Relaxed structures from a DFT study of an O vacancy holding one H in amorphous In-Ga-Sn oxide (In:Ga:Sn = 1:1:1)

They can include metastable forms and reference structures, such as a clean host or a free molecule. Learned potentials proposed many of the starting structures, and made any amorphous part.

A periodic cell (Ga19HIn19O94Sn19, charge -1), relaxed in r2SCAN:
152
Lattice="12.4554 0 0 0 12.4554 0 0 0 12.4554" pbc="T T T"
O 6.114 0.543 0.024
O 7.636 2.883 0.015
In 10.308 6.78 0.04
O 0.149 6.871 0.085
O 5.155 4.716 0.177
Sn 0.436 8.949 0.455
O 0.642 11.032 0.456
O 7.224 6.392 0.63
O 2.572 3.691 0.799
O 9.105 0.87 0.942
O 4.315 11.242 0.87
O 12.075 1.318 1.026
Sn 1.4 5.37 0.988
O 2.183 0.595 1.065
In 7.666 11.847 1.282
In 4.637 6.409 1.405
In 10.802 12.17 1.441
O 11.272 8.6 1.58
In 4.664 0.837 1.674
O 1.645 9.127 2.018
In 2.541 10.989 1.971
In 8.689 2.541 2.065
O 9.66 6.42 2.063
O 7.143 8.383 2.106
O 2.695 6.184 2.24
Ga 3.077 2.82 2.337
O 4.202 8.372 2.28
O 9.444 10.853 2.266
O 12.35 5.552 2.376
Ga 0.776 1.013 2.473
O 6.551 0.712 2.596
O 7.632 4.203 2.646
Sn 7.685 6.418 2.617
H 6.71 10.832 2.667
Sn 5.625 9.524 2.888
O 1.235 2.742 3.063
O 10.614 3.08 3.068
O 5.727 5.947 3.106
Sn 11.209 7.308 3.071
O 11.57 0.431 3.434
O 4.211 11.066 3.414
In 2.502 7.948 3.511
O 1.543 12.066 3.453
Sn 12.213 4.104 3.729
O 3.884 3.716 3.767
O 8.763 1.333 3.9
In 6.059 3.989 4.018
Ga 9.649 10.239 3.996
O 9.67 8.339 4.081
O 0.426 7.769 4.229
In 6.984 0.402 4.575
O 10.931 5.937 4.638
Sn 10.485 1.746 4.712
O 7.714 6.334 4.652
O 5.903 8.831 4.726
O 8.151 11.066 4.744
O 1.191 5.086 4.862
O 3.587 6.898 5.063
O 2.704 9.487 5.119
O 11.142 10.379 5.117
In 0.301 11.748 5.1
Sn 3.192 4.947 5.194
Ga 3.681 11.139 5.159
O 6.508 2.338 5.309
O 11.652 3.298 5.478
Sn 9.3 7.027 5.647
In 5.803 6.953 5.725
O 5.225 4.846 5.778
Sn 0.095 6.572 5.83
O 5.444 11.726 5.817
In 6.972 10.024 6.011
O 2.329 12.008 6.044
O 11.451 0.667 6.078
O 9.413 2.468 6.492
O 10.975 7.845 6.567
Ga 2.85 8.429 6.595
O 7.861 8.148 6.651
Ga 7.619 2.326 6.804
O 9.207 5.32 6.772
O 1.696 7.041 6.951
Ga 11.074 9.894 6.993
O 2.935 4.335 7.074
O 4.647 8.434 7.06
O 7.356 0.519 7.293
Sn 10.728 3.835 7.267
O 0.043 11.19 7.3
O 11.921 5.466 7.43
O 9.271 10.265 7.403
In 4.88 3.733 7.74
Ga 5.53 12.426 7.718
O 6.306 6.236 7.769
Ga 11.868 0.725 7.882
O 4.645 1.618 7.936
O 6.977 3.565 7.965
Sn 2.012 11.529 7.991
O 6.643 10.335 8.062
O 4.062 11.233 8.101
O 2.161 9.449 8.153
O 1.281 0.934 8.276
O 11.884 2.602 8.362
Sn 7.987 5.308 8.42
In 2.369 5.795 8.575
Sn 8.152 8.844 8.61
In 11.178 7.006 8.717
O 11.547 9.094 8.673
In 8.599 11.942 8.656
Sn 4.866 9.429 8.763
O 9.071 7.084 8.938
O 9.529 4.094 9.014
O 10.556 0.198 9.091
Ga 1.181 2.573 9.297
O 4.278 5.045 9.365
Ga 5.503 6.525 9.455
O 0.828 7.132 9.542
O 3.865 7.574 9.474
O 1.105 4.458 9.585
O 6.459 8.26 9.663
Sn 0.801 9.191 9.74
Ga 4.341 1.419 9.812
O 5.777 12.454 9.771
O 2.955 2.668 9.902
O 8.754 10.225 9.956
O 1.268 11.179 9.963
O 6.94 5.481 10.217
O 8.301 0.892 10.313
O 11.142 5.841 10.524
O 4.359 9.865 10.635
O 5.473 2.659 10.653
Ga 10.184 4.21 10.721
Ga 10.059 0.781 10.831
O 0.692 1.533 10.913
Ga 0.568 5.746 10.871
O 3.492 0.159 10.996
Ga 6.916 1.674 11.237
Ga 3.596 8.175 11.238
O 11.743 9.145 11.226
Ga 10.041 9.919 11.235
O 10.627 2.499 11.279
In 3.692 4.061 11.299
O 1.937 8.863 11.472
Sn 5.189 11.452 11.507
O 2.416 5.848 11.654
Sn 1.604 12.353 11.653
O 10.407 11.661 11.813
O 9.148 8.419 11.916
O 9.184 5.013 12
Sn 7.108 4.72 12.072
O 5.031 7.585 12.144
Ga 12.264 2.537 12.181
O 0.061 4.31 12.266
O 6.853 10.47 12.297
In 7.066 8.401 12.351

A periodic cell (Ga19HIn19O94Sn19, charge -1), relaxed in HSE06:
152
Lattice="12.4554 0 0 0 12.4554 0 0 0 12.4554" pbc="T T T"
O 6.107 0.566 0.042
O 7.614 2.952 0.037
In 10.313 6.78 0.038
In 7.1 8.431 -0.001
O 5.154 4.798 0.098
O 0.144 6.855 0.074
Sn 0.472 8.922 0.446
O 0.775 10.982 0.411
O 7.249 6.393 0.644
O 2.598 3.7 0.818
O 4.283 11.281 0.859
O 9.029 0.904 0.974
O 12.038 1.304 1.017
Sn 1.398 5.35 0.973
O 2.145 0.622 1.062
In 7.625 11.857 1.313
In 4.633 6.421 1.408
In 10.71 12.242 1.485
O 11.314 8.586 1.579
In 4.645 0.826 1.695
O 1.67 9.105 2.009
In 2.519 10.987 1.963
In 8.697 2.58 2.092
O 9.661 6.428 2.059
O 2.684 6.204 2.194
O 7.139 8.357 2.165
Ga 3.059 2.803 2.343
O 4.215 8.349 2.331
O 9.414 10.871 2.285
O 12.357 5.535 2.371
Ga 0.756 1.004 2.453
O 6.502 0.641 2.635
Sn 7.687 6.389 2.631
O 7.65 4.203 2.724
H 6.694 10.797 2.717
Sn 5.614 9.503 2.938
O 1.214 2.729 3.058
O 10.611 3.083 3.068
O 5.732 5.909 3.081
Sn 11.216 7.301 3.063
O 11.538 0.45 3.431
O 4.178 11.034 3.416
O 1.489 12.046 3.432
In 2.498 7.934 3.516
Sn 12.214 4.097 3.719
O 3.869 3.7 3.774
O 8.754 1.345 3.906
In 6.036 3.974 4.031
Ga 9.65 10.239 4.008
O 9.701 8.344 4.081
O 0.428 7.747 4.219
In 6.988 0.396 4.595
O 10.931 5.948 4.627
Sn 10.474 1.757 4.714
O 7.709 6.379 4.655
O 5.895 8.829 4.769
O 8.159 11.068 4.771
O 1.182 5.074 4.856
O 3.594 6.857 5.034
O 2.72 9.453 5.134
O 11.14 10.391 5.132
In 0.285 11.759 5.099
Sn 3.177 4.93 5.187
Ga 3.676 11.113 5.166
O 6.512 2.327 5.312
O 11.63 3.31 5.461
Sn 9.31 7.041 5.641
In 5.779 6.94 5.713
O 5.21 4.832 5.775
Sn 0.091 6.565 5.816
O 5.441 11.72 5.818
In 6.984 10.02 6.021
O 2.308 11.969 6.04
O 11.459 0.686 6.064
O 9.409 2.482 6.483
O 10.991 7.842 6.558
Ga 2.837 8.428 6.628
O 7.916 8.182 6.656
Ga 7.619 2.327 6.81
O 9.219 5.334 6.758
O 1.711 7.003 6.926
O 2.926 4.29 7.044
Ga 11.082 9.896 7.009
O 4.631 8.411 7.08
O 7.356 0.528 7.316
Sn 10.731 3.832 7.257
O 0.024 11.21 7.313
O 11.914 5.464 7.41
O 9.294 10.281 7.443
In 4.877 3.722 7.717
O 6.335 6.25 7.722
Ga 5.525 12.417 7.722
Ga 11.861 0.716 7.873
O 4.656 1.619 7.944
O 6.975 3.589 7.94
Sn 1.999 11.513 7.99
O 2.119 9.441 8.136
O 6.658 10.361 8.052
O 4.052 11.211 8.086
O 1.277 0.917 8.278
O 11.881 2.591 8.337
Sn 7.998 5.323 8.39
In 2.332 5.735 8.536
Sn 8.186 8.852 8.61
In 11.191 6.996 8.706
O 11.575 9.069 8.672
In 8.58 11.943 8.681
Sn 4.907 9.436 8.754
O 9.088 7.088 8.924
O 9.533 4.109 8.992
O 10.533 0.211 9.085
Ga 1.183 2.547 9.296
O 4.261 5.063 9.301
Ga 5.503 6.538 9.385
O 0.838 7.109 9.522
O 3.916 7.608 9.503
O 1.08 4.427 9.558
O 6.478 8.269 9.591
Sn 0.816 9.168 9.746
Ga 4.359 1.429 9.818
O 5.767 12.446 9.773
O 2.959 2.669 9.91
O 8.772 10.222 9.972
O 1.305 11.154 9.958
O 6.929 5.497 10.168
O 8.291 0.895 10.346
O 11.156 5.834 10.51
O 4.403 9.907 10.617
O 5.484 2.666 10.66
Ga 10.188 4.218 10.699
Ga 10.058 0.781 10.821
O 0.692 1.511 10.913
Ga 0.573 5.725 10.857
O 3.502 0.176 10.999
Ga 3.67 8.252 11.24
O 11.765 9.169 11.235
Ga 6.929 1.709 11.283
O 10.621 2.504 11.262
In 3.688 4.071 11.283
Ga 10.057 9.935 11.263
O 1.957 8.802 11.451
Sn 5.196 11.483 11.52
O 2.381 5.781 11.634
Sn 1.633 12.348 11.644
O 10.402 11.685 11.849
O 9.175 5.047 11.948
Sn 7.103 4.772 12.024
O 9.164 8.438 11.956
Ga 12.254 2.516 12.17
O 5.058 7.677 12.217
O 0.066 4.283 12.266
O 6.843 10.489 12.34

A periodic cell (Ga19In19O95Sn19), relaxed in r2SCAN:
152
Lattice="12.4554 0 0 0 12.4554 0 0 0 12.4554" pbc="T T T"
O 0.123 6.846 0.003
O 7.613 2.888 0.051
In 10.286 6.729 0.052
O 6.186 0.422 0.154
O 5.126 4.76 0.174
Sn 0.452 8.888 0.37
O 1.046 11.047 0.4
O 7.213 6.403 0.631
O 2.512 3.688 0.755
O 4.228 11.114 0.815
Sn 1.372 5.398 0.95
O 9.108 0.88 0.988
O 0.047 1.098 0.961
In 7.925 11.602 1.055
In 4.642 6.468 1.427
O 11.272 8.585 1.49
In 10.848 12.329 1.562
In 4.878 0.375 1.939
In 8.588 2.592 2.048
O 7.128 8.495 2.032
O 1.585 8.949 1.961
In 2.552 10.751 1.99
O 2.886 1.142 2.052
O 9.636 6.458 2.074
O 2.697 6.157 2.217
O 12.324 5.612 2.338
O 4.169 8.482 2.322
O 9.6 10.838 2.259
Ga 2.808 2.948 2.372
Sn 7.657 6.414 2.624
O 6.556 11.443 2.632
Ga 0.899 1.01 2.652
O 7.62 4.286 2.664
O 6.058 1.759 2.875
Sn 5.673 9.61 2.871
O 10.515 3.11 3.044
O 1.048 2.829 3.109
O 5.7 5.991 3.133
Sn 11.2 7.373 3.052
O 1.294 11.776 3.283
O 4.147 11.137 3.393
O 11.584 0.577 3.47
In 2.485 7.885 3.518
O 3.794 3.655 3.712
Sn 12.06 4.197 3.721
O 8.724 1.31 3.81
In 5.995 3.704 3.9
Ga 9.631 10.251 4.012
O 9.662 8.352 4.078
O 0.415 7.793 4.24
In 6.927 0.413 4.389
O 10.93 5.946 4.604
O 7.719 6.383 4.645
Sn 10.406 1.777 4.727
O 5.948 8.891 4.693
O 1.165 5.099 4.822
O 8.223 11.139 4.817
O 3.589 6.858 5.05
O 2.759 9.463 5.093
O 11.129 10.341 5.117
In 0.234 11.719 5.091
Sn 3.167 4.903 5.155
Ga 3.711 11.111 5.174
O 6.508 2.239 5.445
O 11.582 3.318 5.464
In 5.804 6.899 5.592
O 5.21 4.75 5.654
Sn 9.292 7.029 5.653
Sn 0.095 6.566 5.824
O 5.447 11.725 5.785
O 2.291 12.012 5.93
In 7.023 10.049 6.017
O 11.398 0.655 6.076
O 9.395 2.433 6.514
Ga 2.898 8.365 6.548
O 10.97 7.821 6.555
O 7.872 8.149 6.661
O 9.215 5.307 6.779
Ga 7.617 2.24 6.886
O 1.715 7.005 6.927
O 2.931 4.276 7.027
O 4.687 8.39 7.019
Ga 11.056 9.855 6.986
Sn 10.715 3.815 7.276
O 0.026 11.159 7.27
O 7.347 0.467 7.433
O 11.923 5.441 7.412
O 9.275 10.246 7.434
In 4.921 3.721 7.625
O 6.296 6.161 7.699
Ga 5.514 12.436 7.685
Ga 11.837 0.697 7.878
Sn 2.006 11.495 7.869
O 4.639 1.617 7.953
O 6.986 3.517 8.025
O 4.054 11.223 8.033
O 2.177 9.415 8.065
O 6.643 10.307 8.076
O 1.274 0.887 8.252
O 11.878 2.567 8.351
Sn 7.983 5.267 8.421
In 2.366 5.729 8.527
Sn 8.154 8.818 8.617
In 11.146 6.947 8.704
O 11.54 9.037 8.656
Sn 4.873 9.406 8.715
In 8.609 11.906 8.72
O 9.053 7.048 8.948
O 9.534 4.048 9.036
O 10.564 0.178 9.153
Ga 1.187 2.547 9.241
O 4.271 4.997 9.311
Ga 5.491 6.481 9.374
O 3.876 7.551 9.433
O 1.091 4.413 9.541
O 0.81 7.067 9.487
Sn 0.829 9.105 9.637
O 6.457 8.215 9.662
O 5.707 -0.001 9.824
Ga 4.348 1.434 9.828
O 1.262 11.103 9.808
O 2.933 2.635 9.923
O 8.778 10.19 9.979
O 6.916 5.471 10.209
O 8.279 0.818 10.432
O 11.131 5.781 10.513
O 4.328 9.88 10.571
O 5.451 2.618 10.766
Ga 10.189 4.147 10.754
Ga 0.555 5.69 10.823
Ga 10.051 0.753 10.894
O 0.667 1.487 10.857
O 3.466 0.21 11.125
Ga 3.615 8.177 11.183
O 11.814 9.271 11.188
In 3.696 4.06 11.282
Ga 10.069 9.898 11.253
Ga 6.888 1.623 11.351
O 10.653 2.446 11.395
O 1.931 8.799 11.379
Sn 1.563 12.253 11.391
Sn 5.176 11.428 11.513
O 2.384 5.813 11.61
O 9.174 8.388 11.897
O 10.387 11.639 11.928
O 9.157 4.979 11.997
Sn 7.072 4.72 12.071
Ga 12.345 2.481 12.22
O 4.997 7.629 12.171
In 7.058 8.34 12.242
O 6.859 10.392 12.159
O 0.039 4.265 12.272

A periodic cell (Ga19HIn19O94Sn19, charge +1), relaxed in r2SCAN:
152
Lattice="12.4554 0 0 0 12.4554 0 0 0 12.4554" pbc="T T T"
In 10.246 6.757 0.025
O 0.16 6.874 0
O 7.643 2.858 0.117
O 6.155 0.394 0.206
O 5.143 4.724 0.231
Sn 0.447 8.949 0.372
O 1.073 11.097 0.427
O 7.217 6.365 0.607
O 2.521 3.804 0.763
O 4.22 11.192 0.836
O 12.395 1.152 0.987
Sn 1.377 5.475 0.955
O 8.891 0.746 1.155
In 7.686 11.472 1.322
In 4.671 6.495 1.428
O 11.273 8.558 1.487
In 10.742 12.348 1.54
In 4.749 0.53 1.863
O 2.805 1.257 1.955
O 9.663 6.402 2.05
O 7.177 8.386 2.003
O 1.558 9.004 1.986
In 2.595 10.762 2.021
In 8.488 2.516 2.145
O 2.71 6.227 2.215
O 12.32 5.56 2.338
O 4.189 8.584 2.307
O 9.599 10.776 2.283
Ga 2.733 3.039 2.389
Ga 0.83 1.026 2.634
Sn 7.682 6.409 2.602
O 7.6 4.269 2.702
Sn 5.777 9.651 2.766
O 6.004 1.725 2.973
Sn 11.241 7.294 3.017
O 0.988 2.841 3.112
O 10.425 3.06 3.123
O 5.699 6.004 3.14
O 1.363 11.851 3.314
O 4.278 11.356 3.376
O 11.528 0.531 3.48
In 2.511 7.941 3.506
O 3.753 3.699 3.738
Sn 12.007 4.177 3.757
H 7.73 10.916 3.81
In 5.94 3.866 3.914
O 8.596 1.245 4.006
Ga 9.845 10.118 3.962
O 9.728 8.28 4.058
O 0.427 7.782 4.218
O 10.944 5.916 4.616
O 7.724 6.401 4.637
O 5.933 8.904 4.628
In 6.701 0.695 4.677
O 8.21 10.925 4.664
Sn 10.368 1.745 4.779
O 1.142 5.099 4.838
O 3.573 6.929 5.056
O 2.798 9.548 5.057
O 11.207 10.341 5.14
Ga 3.721 11.204 5.122
In 0.286 11.763 5.11
Sn 3.129 4.967 5.186
O 11.583 3.286 5.496
O 6.435 2.519 5.605
In 5.811 6.944 5.59
O 5.162 4.861 5.678
Sn 9.298 7.021 5.66
Sn 0.106 6.593 5.828
O 5.491 11.776 5.8
O 2.339 12.087 5.947
In 6.889 10.012 6.047
O 11.398 0.645 6.103
Ga 2.926 8.424 6.516
O 9.41 2.449 6.579
O 10.971 7.834 6.557
O 7.883 8.193 6.65
O 9.222 5.32 6.795
O 1.733 7.06 6.918
Ga 7.647 2.346 6.994
O 2.93 4.297 7.049
O 4.724 8.491 7.01
Ga 11.084 9.899 7.01
Sn 10.747 3.844 7.298
O 0.083 11.189 7.266
O 7.366 0.519 7.377
O 11.95 5.471 7.43
O 9.28 10.312 7.379
In 4.94 3.732 7.607
O 6.331 6.209 7.703
Ga 5.571 12.438 7.848
Ga 11.896 0.746 7.887
Sn 2.054 11.541 7.882
O 4.688 1.637 8.015
O 6.99 3.571 8.146
O 2.225 9.453 8.073
O 6.631 10.359 8.096
O 4.087 11.261 8.059
O 1.321 0.936 8.267
O 11.924 2.613 8.384
Sn 8.009 5.321 8.458
In 2.402 5.779 8.522
Sn 8.155 8.869 8.611
In 11.159 6.993 8.7
O 11.562 9.079 8.653
In 8.654 11.954 8.685
Sn 4.824 9.409 8.779
O 9.068 7.105 8.944
O 9.564 4.082 9.039
O 10.609 0.203 9.125
Ga 1.232 2.59 9.276
O 4.312 4.99 9.321
Ga 5.513 6.488 9.373
O 3.855 7.512 9.395
O 0.824 7.113 9.491
O 1.169 4.468 9.592
Sn 0.845 9.157 9.644
O 6.466 8.239 9.672
O 1.27 11.148 9.806
O 5.766 0.016 9.867
Ga 4.392 1.479 9.888
O 8.808 10.243 9.95
O 2.967 2.664 9.985
O 6.94 5.522 10.241
O 8.326 0.865 10.402
O 11.127 5.827 10.516
O 4.29 9.838 10.613
Ga 10.106 0.778 10.846
O 5.517 2.617 10.844
Ga 10.208 4.165 10.756
Ga 0.544 5.743 10.817
O 0.701 1.516 10.886
O 3.501 0.217 11.114
Ga 3.426 7.816 11.208
O 11.801 9.316 11.194
In 3.743 4.104 11.293
Ga 10.052 9.955 11.274
Ga 6.943 1.573 11.413
O 10.663 2.466 11.409
O 1.928 8.844 11.387
Sn 1.597 12.273 11.399
Sn 5.164 11.374 11.511
O 2.507 5.998 11.605
O 9.157 8.422 11.872
O 10.442 11.706 11.914
O 9.156 4.979 11.978
Sn 7.078 4.672 12.068
O 4.963 7.576 12.128
Ga 12.356 2.519 12.225
O 0.098 4.31 12.23
In 7.025 8.29 12.154
O 6.838 10.355 12.169

A periodic cell (Ga19HIn19O94Sn19, charge +1), relaxed in HSE06:
152
Lattice="12.4554 0 0 0 12.4554 0 0 0 12.4554" pbc="T T T"
O 5.105 4.825 0.124
O 0.078 6.882 0.058
O 6.149 0.431 0.228
O 7.592 2.926 0.172
Sn 0.474 8.923 0.401
O 1.102 11.128 0.395
O 7.252 6.35 0.614
O 2.499 3.755 0.835
O 4.222 11.198 0.825
O 12.319 1.162 1.017
Sn 1.352 5.424 0.953
O 8.844 0.763 1.179
In 4.64 6.516 1.415
In 7.656 11.492 1.367
In 10.687 12.348 1.533
O 11.391 8.709 1.651
In 4.737 0.527 1.879
O 1.704 9.045 1.918
O 2.792 1.207 1.992
O 9.684 6.429 2.005
In 2.556 10.881 2.013
O 7.22 8.379 2.059
In 8.485 2.534 2.172
O 2.68 6.266 2.155
O 9.559 10.784 2.276
Ga 2.704 2.981 2.445
O 12.32 5.517 2.353
O 4.278 8.515 2.367
Sn 7.694 6.378 2.606
Ga 0.729 1.024 2.662
O 7.646 4.266 2.807
Sn 5.801 9.643 2.81
O 5.946 1.751 2.985
Sn 11.27 7.272 2.993
O 10.415 3.041 3.139
O 5.71 5.957 3.076
O 0.961 2.8 3.17
O 1.294 11.865 3.331
O 4.249 11.345 3.375
O 11.448 0.507 3.481
In 2.527 7.959 3.48
O 3.732 3.699 3.758
Sn 11.992 4.157 3.774
H 7.861 11.015 3.837
In 5.919 3.894 3.923
Ga 9.911 10.073 3.918
O 8.543 1.255 4.026
O 9.771 8.246 4.05
O 0.455 7.739 4.197
O 10.948 5.906 4.6
O 7.71 6.457 4.627
In 6.635 0.748 4.676
O 5.967 8.947 4.677
O 8.331 10.916 4.679
Sn 10.329 1.728 4.784
O 1.128 5.068 4.85
O 3.558 6.918 5.024
O 2.814 9.527 5.062
O 11.238 10.3 5.142
Ga 3.729 11.178 5.132
In 0.263 11.753 5.131
Sn 3.116 4.975 5.182
O 11.55 3.264 5.493
O 6.401 2.543 5.628
In 5.8 6.971 5.603
Sn 9.312 7.013 5.645
O 5.15 4.894 5.67
Sn 0.106 6.577 5.807
O 5.508 11.787 5.781
In 7.012 10.045 6.03
O 2.323 12.041 5.953
O 11.378 0.634 6.091
O 10.988 7.815 6.547
Ga 2.904 8.401 6.518
O 9.385 2.454 6.565
O 7.938 8.205 6.652
O 9.215 5.326 6.777
O 1.737 7.011 6.905
Ga 7.631 2.35 7.003
O 2.933 4.269 7.019
O 4.697 8.435 7.002
Ga 11.09 9.872 7.018
Sn 10.739 3.823 7.285
O 0.053 11.192 7.287
O 7.359 0.532 7.41
O 11.926 5.453 7.396
O 9.296 10.308 7.405
In 4.932 3.74 7.583
O 6.345 6.23 7.68
Ga 5.559 12.442 7.838
Ga 11.87 0.712 7.88
Sn 2.038 11.499 7.877
O 4.693 1.645 8.021
O 2.168 9.427 8.042
O 4.087 11.223 8.013
O 6.974 3.599 8.128
O 6.665 10.39 8.051
O 1.302 0.888 8.29
O 11.9 2.571 8.356
Sn 8.005 5.336 8.43
In 2.351 5.717 8.5
Sn 8.198 8.856 8.604
In 11.176 6.955 8.687
O 11.573 9.039 8.663
Sn 4.911 9.42 8.71
In 8.617 11.937 8.712
O 9.09 7.091 8.94
O 9.555 4.086 9.001
O 10.566 0.192 9.117
Ga 1.218 2.548 9.268
O 4.264 5.037 9.272
Ga 5.494 6.512 9.332
O 3.925 7.61 9.448
O 1.1 4.411 9.525
O 0.821 7.072 9.485
O 6.485 8.277 9.581
Sn 0.854 9.106 9.653
O 1.323 11.094 9.806
O 5.751 0.003 9.851
Ga 4.413 1.503 9.892
O 2.964 2.664 9.986
O 8.831 10.215 9.958
O 6.913 5.546 10.196
O 8.301 0.862 10.437
O 11.145 5.787 10.502
O 4.347 9.935 10.552
Ga 10.207 4.136 10.712
Ga 10.087 0.757 10.836
O 5.538 2.631 10.847
Ga 0.559 5.682 10.817
O 0.709 1.493 10.904
O 3.518 0.235 11.114
Ga 3.664 8.26 11.188
O 11.848 9.334 11.219
In 3.666 4.124 11.287
Ga 10.087 9.945 11.281
O 10.652 2.443 11.371
O 1.944 8.791 11.387
Sn 1.628 12.26 11.359
Ga 6.961 1.621 11.464
Sn 5.201 11.438 11.532
O 2.335 5.807 11.61
O 9.118 4.968 11.885
O 9.216 8.413 11.918
O 10.419 11.704 11.919
Sn 7.04 4.708 12.011
Ga 12.326 2.49 12.225
O 5.032 7.698 12.192
O 6.853 10.386 12.194
O 0.04 4.274 12.252
In 7.112 8.331 12.308
In 10.248 6.68 12.429

A periodic cell (Ga19HIn19O94Sn19, charge +1), relaxed in r2SCAN:
152
Lattice="12.4554 0 0 0 12.4554 0 0 0 12.4554" pbc="T T T"
O 0.111 6.927 0.018
O 7.636 2.821 0.094
O 6.201 0.361 0.189
O 5.103 4.639 0.218
Sn 0.489 8.988 0.397
O 1.025 11.154 0.418
O 7.174 6.267 0.615
O 2.465 3.833 0.74
O 4.223 11.288 0.93
O 12.341 1.179 0.993
Sn 1.363 5.53 0.967
O 8.923 0.73 1.073
In 7.711 11.47 1.292
In 4.722 6.412 1.436
In 10.738 12.283 1.541
O 11.376 8.79 1.601
In 4.735 0.753 1.703
O 2.758 1.299 1.852
O 1.767 9.056 1.912
O 9.738 6.446 2.036
O 7.4 8.254 1.981
In 2.51 10.957 1.998
In 8.568 2.491 2.087
O 2.738 6.218 2.219
O 4.387 8.435 2.333
O 9.489 10.801 2.306
Ga 2.688 3.066 2.363
O 12.344 5.678 2.357
Sn 7.753 6.278 2.598
Ga 0.715 1.102 2.663
O 7.656 4.192 2.713
Sn 6.045 9.427 2.775
O 6.105 1.616 2.932
Sn 11.243 7.453 3.042
O 0.967 2.894 3.116
O 10.482 3.123 3.077
O 5.755 5.889 3.155
H 4.879 11.248 3.283
O 1.304 11.943 3.338
O 11.477 0.555 3.47
In 2.621 7.969 3.475
O 4.053 11.734 3.49
O 3.76 3.652 3.707
Sn 12.002 4.279 3.738
O 8.695 1.286 3.921
In 5.98 3.719 3.916
O 9.685 8.375 4.085
Ga 9.567 10.261 4.067
O 0.49 7.861 4.221
In 6.898 0.483 4.613
O 10.966 6.015 4.603
O 7.794 6.329 4.632
O 6.019 8.738 4.654
O 7.988 11.048 4.699
Sn 10.393 1.823 4.764
O 1.162 5.136 4.828
O 2.893 9.568 5.044
O 3.614 6.896 5.062
In 0.205 11.763 5.116
Sn 3.151 4.936 5.16
O 11.051 10.435 5.158
Ga 3.693 11.252 5.281
O 6.486 2.331 5.516
O 11.568 3.378 5.475
In 5.847 6.824 5.552
O 5.18 4.742 5.67
Sn 9.316 7.07 5.651
Sn 0.142 6.647 5.814
O 5.44 11.733 5.844
In 6.863 9.974 6.047
O 2.251 12.091 5.99
O 11.451 0.747 6.094
Ga 2.959 8.438 6.515
O 9.408 2.478 6.556
O 11.001 7.878 6.553
O 7.904 8.175 6.678
O 9.258 5.369 6.805
Ga 7.636 2.305 6.95
O 1.757 7.093 6.916
O 2.921 4.309 7.041
O 4.734 8.528 7.027
Ga 11.054 9.901 7.017
Sn 10.746 3.883 7.287
O 0.029 11.192 7.27
O 7.367 0.499 7.414
O 11.976 5.503 7.415
O 9.267 10.29 7.442
In 4.904 3.709 7.642
O 6.301 6.205 7.687
Ga 5.566 12.412 7.828
Ga 11.872 0.788 7.893
Sn 1.994 11.537 7.916
O 4.692 1.614 8.027
O 6.978 3.574 8.061
O 2.183 9.461 8.073
O 6.613 10.347 8.117
O 4.042 11.273 8.1
O 1.287 0.938 8.312
O 11.92 2.657 8.387
Sn 7.993 5.319 8.424
In 2.384 5.798 8.506
Sn 8.15 8.862 8.629
In 11.143 6.996 8.687
O 11.528 9.085 8.687
In 8.653 11.932 8.706
Sn 4.819 9.426 8.797
O 9.534 4.069 9.015
O 9.055 7.091 8.973
O 10.611 0.211 9.132
Ga 1.226 2.605 9.285
O 4.286 4.998 9.326
Ga 5.494 6.493 9.368
O 3.845 7.525 9.396
O 0.81 7.11 9.49
O 1.208 4.471 9.631
O 6.467 8.223 9.699
Sn 0.824 9.15 9.659
O 1.243 11.152 9.833
Ga 4.402 1.448 9.899
O 5.752 12.431 9.906
O 2.979 2.64 9.974
O 8.772 10.226 10.005
O 6.918 5.497 10.21
O 8.343 0.833 10.397
O 11.124 5.799 10.495
Ga 10.182 4.144 10.723
O 4.287 9.81 10.652
O 5.542 2.599 10.826
Ga 0.536 5.756 10.823
Ga 10.116 0.757 10.867
O 0.697 1.575 10.913
O 3.496 0.216 11.162
Ga 3.448 7.847 11.222
O 11.821 9.312 11.217
In 3.668 4.122 11.273
Ga 10.071 9.917 11.27
Ga 6.957 1.538 11.37
O 10.649 2.464 11.403
O 1.932 8.853 11.386
Sn 1.572 12.321 11.389
O 2.464 6.028 11.617
Sn 5.145 11.34 11.563
O 9.192 8.371 11.879
O 10.461 11.672 11.912
Sn 7.032 4.609 12.016
O 9.126 4.948 11.95
O 4.987 7.492 12.102
In 7.058 8.204 12.118
Ga 12.323 2.562 12.252
O 0.046 4.357 12.265
O 6.78 10.273 12.265
In 10.265 6.681 12.452
